Simulation summary

DFT (PBEsol) predicts that NiPt [Amm2] (+1% uniaxial deformation along [001]) has a calculated energy band gap of 0.0 eV. In the lab, unstrained Pt0.5Ni0.5 (alloy, disordered fcc, Fm-3m) shows a band gap of 0 eV (a metal, no gap).